Simulation summary

At the LAK on r2SCAN geometries level, an In atom (bonded to 6 O; 2.56 Å from the defect) at an O vacancy (charge +2; the missing O was bonded to 3 In and 1 Zn; nearest metals Zn at 2.2 Å, In at 2.4 Å, In at 2.5 Å, In at 2.6 Å and In at 3.0 Å) in amorphous indium gallium zinc oxide with an atomic ratio of In:Ga:Zn = 5:1:3 (remark: such values missed their lab check, which had only other elements; a learned potential made the glass) shows a ¹¹⁵In C_Q of 179 MHz.
At the r²SCAN level, an In atom (bonded to 6 O; 3.73 Å from the defect) at an O vacancy (charge +2; the missing O was bonded to 1 In and 2 Ga; nearest metals In at 2.2 Å, Ga at 2.4 Å, Ga at 3.2 Å, In at 3.7 Å and Ga at 3.8 Å) in amorphous indium gallium zinc oxide with an atomic ratio of In:Ga:Zn = 3:2:1 (remark: such values missed their lab check, which had only other elements; a learned potential made the glass) shows a ¹¹⁵In C_Q of 204 MHz and an asymmetry ηQ of the quadrupole coupling tensor of 0.89.
At the HSE06 on r2SCAN geometries level, an In atom (bonded to 5 O and 1 H; to 6 O without the defect; 2.15 Å from the defect) at an O vacancy holding one H (charge +1; as H on metal; the missing O was bonded to 3 In; nearest metals In at 2.0 Å, In at 2.3 Å, In at 2.4 Å, In at 3.1 Å and In at 3.2 Å) in non-crystalline In-Zn oxide of metal composition In:Zn = 2:1 (remark: such values missed their lab check, which had only other elements; a learned potential made the glass; the structure isn't a minimum in HSE06) shows a ¹¹⁵In C_Q of -169 MHz.
At the r²SCAN level, an In atom (bonded to 5 O; to 6 O without the defect; 3.97 Å from the defect) at interstitial H (charge -1; as H on metal; nearest metals In at 1.8 Å, In at 2.8 Å, Zn at 2.9 Å, Ga at 3.2 Å and In at 3.2 Å) in amorphous indium gallium zinc oxide with an atomic ratio of In:Ga:Zn = 10:1:1 (remark: such values missed their lab check, which had only other elements; a learned potential made the glass; usually not the lowest form at this charge; includes a lasting rearrangement of the glass) shows a ¹¹⁵In C_Q of -161 MHz and an asymmetry ηQ of the quadrupole coupling tensor of 0.86.
According to HSE06 on r2SCAN geometries, an In atom (bonded to 4 O; 3.82 Å from the defect) at an O vacancy (charge +2; the missing O was bonded to 1 In, 1 Ga and 1 Zn; nearest metals Zn at 2.7 Å, Zn at 2.7 Å, Ga at 2.8 Å, In at 3.1 Å and Ga at 3.6 Å) in amorphous indium gallium zinc oxide with an atomic ratio of In:Ga:Zn = 2:1:2 (remark: such values missed their lab check, which had only other elements; a learned potential made the glass; includes a lasting rearrangement of the glass; the sign means little, as η is near 1) has a ¹¹⁵In C_Q of 179 MHz.
According to LAK on r2SCAN geometries, an In atom (bonded to 6 O at 2.09 to 2.29 Å) in non-crystalline In-Ga oxide of metal composition In:Ga = 1:1 (quenched structure 8, no defects) (remark: such values missed their lab check, which had only other elements; a learned potential made the glass) has a ¹¹⁵In C_Q of -135 MHz.
At the r²SCAN level, an In atom (bonded to 6 O; 3.09 Å from the defect) at interstitial H (charge -1; as H on metal; nearest metals In at 1.8 Å, In at 1.9 Å, In at 3.0 Å, In at 3.1 Å and In at 3.1 Å) in non-crystalline In-Ga oxide of metal composition In:Ga = 3:1 (remark: such values missed their lab check, which had only other elements; a learned potential made the glass; usually not the lowest form at this charge) shows a ¹¹⁵In C_Q of 304 MHz and an asymmetry ηQ of the quadrupole coupling tensor of 0.15.
According to r²SCAN, an In atom (bonded to 5 O; 3.06 Å from the defect) at interstitial H (charge -1; as H on metal; nearest metals Zn at 1.7 Å, Zn at 1.7 Å, Zn at 2.1 Å, Zn at 2.6 Å and In at 3.1 Å) in non-crystalline In-Zn oxide of metal composition In:Zn = 1:5 (remark: such values missed their lab check, which had only other elements; a learned potential made the glass; usually not the lowest form at this charge) has a ¹¹⁵In C_Q of -252 MHz and an asymmetry ηQ of the quadrupole coupling tensor of 0.58.
According to HSE06 on r2SCAN geometries, an In atom (bonded to 5 O; 3.78 Å from the defect) at interstitial H (charge +1; as a hydroxyl; nearest metals Zn at 2.4 Å, Ga at 2.7 Å, Zn at 2.8 Å, Ga at 2.8 Å and Zn at 2.9 Å) in amorphous InGaZnO4 of low density (5.53 g/cm³) (remark: such values missed their lab check, which had only other elements; a learned potential made the glass) has a ¹¹⁵In C_Q of -197 MHz.
At the HSE06 on r2SCAN geometries level, an In atom (bonded to 5 O; 2.83 Å from the defect) at interstitial H (charge +1; as a hydroxyl; nearest metals In at 2.4 Å, In at 2.7 Å, In at 2.7 Å, In at 2.8 Å and In at 2.8 Å) in amorphous In2O3 (a-In2O3) (remark: such values missed their lab check, which had only other elements; a learned potential made the glass) shows a ¹¹⁵In C_Q of 169 MHz.
At the r²SCAN level, an In atom (bonded to 6 O; 3.76 Å from the defect) at interstitial H (charge +1; as a hydroxyl; nearest metals Zn at 2.4 Å, In at 2.7 Å, In at 2.8 Å, In at 3.0 Å and In at 3.5 Å) in amorphous In-Zn oxide (In:Zn = 5:1) (remark: such values missed their lab check, which had only other elements; a learned potential made the glass) shows a ¹¹⁵In C_Q of -282 MHz and an asymmetry ηQ of the quadrupole coupling tensor of 0.17.
At the r²SCAN level, an In atom (bonded to 6 O; 2.64 Å from the defect) at interstitial H (charge -1; as a hydroxyl; nearest metals In at 2.4 Å, Ga at 2.4 Å, In at 2.6 Å, In at 2.6 Å and In at 3.1 Å) in amorphous In-Ga oxide (In:Ga = 2:1) (remark: such values missed their lab check, which had only other elements; a learned potential made the glass; metals trap two of the electrons, and in HSE06 such forms are almost never as stable as charge +1; includes a lasting rearrangement of the glass) shows a ¹¹⁵In C_Q of 265 MHz and an asymmetry ηQ of the quadrupole coupling tensor of 0.82.
According to HSE06 on r2SCAN geometries, an In atom (bonded to 5 O; to 6 O without the defect; 2.18 Å from the defect) at an O vacancy (charge +2; the missing O was bonded to 1 In and 2 Ga; nearest metals Ga at 1.9 Å, In at 2.2 Å, Ga at 2.3 Å, Ga at 3.2 Å and Ga at 3.3 Å) in non-crystalline In-Ga oxide of metal composition In:Ga = 1:5 (remark: such values missed their lab check, which had only other elements; a learned potential made the glass) has a ¹¹⁵In C_Q of -146 MHz.
According to r2SCAN with semicore states, an In atom (bonded to 6 O at 2.09 to 2.39 Å) in amorphous indium gallium zinc oxide with an atomic ratio of In:Ga:Zn = 2:1:3 (quenched structure 5, no defects) (remark: such values missed their lab check, which had only other elements; a learned potential made the glass) has a ¹¹⁵In C_Q of -194 MHz.
According to r²SCAN, an In atom (bonded to 5 O; 3.58 Å from the defect) at an O vacancy (charge 0; the missing O was bonded to 2 Ga; nearest metals Ga at 1.6 Å, Ga at 1.7 Å, Ga at 2.6 Å, In at 3.3 Å and In at 3.5 Å) in non-crystalline In-Ga oxide of metal composition In:Ga = 1:2 (remark: such values missed their lab check, which had only other elements; a learned potential made the glass) has a ¹¹⁵In C_Q of -196 MHz and an asymmetry ηQ of the quadrupole coupling tensor of 0.70.
According to LAK on r2SCAN geometries, an In atom (bonded to 5 O; 3.45 Å from the defect) at two interstitial H from a split H2 (charge 0; as one H on metal and a hydroxyl; the metals nearest to either H are Zn at 1.6 Å, Zn at 1.7 Å, Zn at 2.5 Å, Zn at 2.5 Å and In at 2.7 Å) in non-crystalline In-Zn oxide of metal composition In:Zn = 1:3 (remark: such values missed their lab check, which had only other elements; a learned potential made the glass; includes a lasting rearrangement of the glass) has a ¹¹⁵In C_Q of 144 MHz.
At the HSE06 on r2SCAN geometries level, an In atom (bonded to 4 O; 3.81 Å from the defect) at an O vacancy holding one H (charge -1; as H on metal; the missing O was bonded to 3 Ga; nearest metals Ga at 1.5 Å, Ga at 2.1 Å, Ga at 2.4 Å, Ga at 3.7 Å and Ga at 3.8 Å) in amorphous indium gallium zinc oxide with an atomic ratio of In:Ga:Zn = 1:4:1 (remark: such values missed their lab check, which had only other elements; a learned potential made the glass; metals trap two of the electrons, and in HSE06 such forms are almost never as stable as charge +1) shows a ¹¹⁵In C_Q of 175 MHz.
At the HSE06 on r2SCAN geometries level, an In atom (bonded to 5 O; 2.84 Å from the defect) at an O vacancy (charge 0; the missing O was bonded to 4 In; nearest metals In at 1.8 Å, In at 2.1 Å, In at 2.2 Å, In at 2.8 Å and In at 3.5 Å) in amorphous indium gallium zinc oxide with an atomic ratio of In:Ga:Zn = 4:1:1 (remark: such values missed their lab check, which had only other elements; a learned potential made the glass; includes a lasting rearrangement of the glass) shows a ¹¹⁵In C_Q of -216 MHz.
At the HSE06 on r2SCAN geometries level, an In atom (bonded to 5 O; to 6 O without the defect; 3.57 Å from the defect) at interstitial H (charge -1; as H on metal; nearest metals Zn at 1.6 Å, Zn at 1.7 Å, Zn at 3.2 Å, Zn at 3.2 Å and Zn at 3.2 Å) in non-crystalline In-Zn oxide of metal composition In:Zn = 1:2 (remark: such values missed their lab check, which had only other elements; a learned potential made the glass; usually not the lowest form at this charge; the sign means little, as η is near 1) shows a ¹¹⁵In C_Q of -226 MHz.
At the r²SCAN level, an In atom (with a share of the trapped electrons; neighbours O at 2.13, 2.13 and 2.22 Å; nearest metal Ga at 2.95 Å; 1.57 Å from the defect) at an O vacancy (charge 0; the missing O was bonded to 2 In and 1 Ga; nearest metals In at 1.6 Å, Ga at 1.7 Å, In at 2.4 Å, Zn at 3.3 Å and In at 3.6 Å) in amorphous indium gallium zinc oxide with an atomic ratio of In:Ga:Zn = 5:1:6 (remark: such values missed their lab check, which had only other elements; a learned potential made the glass; it may ionize in a larger cell) shows a ¹¹⁵In C_Q of 241 MHz and an asymmetry ηQ of the quadrupole coupling tensor of 0.60.
At the LAK on r2SCAN geometries level, an In atom (bonded to 5 O at 2.04 to 2.14 Å) in amorphous indium gallium zinc oxide with an atomic ratio of In:Ga:Zn = 2:3:1 (quenched structure 4, no defects) (remark: such values missed their lab check, which had only other elements; a learned potential made the glass) shows a ¹¹⁵In C_Q of 177 MHz.
At the LAK on r2SCAN geometries level, an In atom (bonded to 6 O at 2.10 to 2.34 Å) in amorphous indium gallium zinc oxide with an atomic ratio of In:Ga:Zn = 3:1:1 (quenched structure 6, no defects) (remark: such values missed their lab check, which had only other elements; a learned potential made the glass) shows a ¹¹⁵In C_Q of 173 MHz.